Simulation summary

When orthorhombic ZrIrZn (Cmcm) is calculated with DFT-r2SCAN, the unscreened plasma energy of the conduction electrons is 4.98 eV, the unscreened plasma energy (minimum over polarisation directions) is 3.56 eV, the lowest plasmon frequency is 14.55 eV, the solar absorptance of an opaque sample is 47 %, the visible light transmittance of a 10 nm film is 31 % and the hyperbolic spectral bandwidth Δ(ħω) is 0.00 eV.